Calculated properties

Calculations on Mo3NbTa2 (space group I4/mmm) (-0.75% biaxial strain in the (001) plane) with DFT (PBEsol) yield a computed band gap of 0.00 eV. Calculations on MnNb2 (space group P-3m1) with DFT (r2SCAN) yield an atomic volume of 15.4 Å3/atom. With hybrid DFT (HSE06), we obtain for CaRu2BPb2 (space group P4/mmm) (on the lattice of CaRu2BGe2) an electronic density of states near the Fermi level (within about 0.2 eV) of 0.266 states/eV per atom. With DFT (PBEsol), we obtain for Ni2Co2Fe (space group R3m) (+1.5% biaxial strain in the (0001) plane, other dimensions held) an electronic density of states near the Fermi level (within about 0.2 eV) of 1.197 states/eV per atom, a spin polarisation near the Fermi level of -69.83 %, a maximum spin magnetic moment on a single atom of 2.490 Bohr magnetons, a strain-induced change in total energy of 6.986 meV/atom and a ⟨σ∥⟩ (tension positive) of 7.086 GPa. Calculations on Co3NiCa4 (space group Pmm2) with DFT (PBEsol) yield an enthalpy of formation of 0.14 eV/atom. With TPSS, we obtain for Ru2Si (space group Fm-3m) an electronic density of states near the Fermi level (within about 0.2 eV) of 1.127 states/eV per atom and an average Fermi velocity of 4.949 10⁵ m/s. Calculations on Ga2PAs (space group P4/mmm) with DFT (r2SCAN) yield a ρ_calc of 5.720 g/cm^3, an average nearest-neighbor distance of 2.596 Å, an a-axis lattice constant of 3.704 Å, a length of lattice vector c of 5.192 Å and an average distance from the Ga site to its 6 nearest neighbors of 2.611 Å. Calculations on HfIrAg (space group Cmcm) with DFT (PBEsol) yield an atomic volume of 17.3 Å3/atom. With DFT (r2SCAN), we obtain for CuAg3Br8 (space group R-3m) an electronic density of states near the Fermi level (within about 0.4 eV) of 0.875 states/eV per atom. Calculations on Hf3B4 (space group Immm) with r2SCAN+SOC yield an electronic density of states near the Fermi level (within about 0.2 eV) of 0.300 states/eV per atom. Calculations on Pb2Cd4SSe5 (space group P3m1) with hybrid DFT (HSE06) yield an enthalpy of formation of -0.62 eV/atom. Calculations on ZnPt5P (space group P4/mmm) (at 2.5 GPa) with DFT (LDA) yield an electronic density of states near the Fermi level (within about 0.2 eV) of 0.457 states/eV per atom. With rVV10, we obtain for C6Al2Cl10N2S4 (space group P-1) (at 0.5 GPa) (remark: doubtful) an electron band mass of 1.72 m0. With HSE03, we obtain for Fe8Au (space group Immm) (spins alternating (001) planes) a net magnetization of 0.00 μB per atom. Calculations on VCsN2 (space group Fd-3m) (+1% uniaxial strain along [110]) with vdW-DF3-opt1 yield a strain-induced change in total energy of 0.679 meV/atom and a uniaxial stress (tension positive) of 1.263 GPa. With AK13, we obtain for W2PbSrO8 (space group I-4) an orientationally averaged effective hole mass (harmonic average) of 2.521 m0.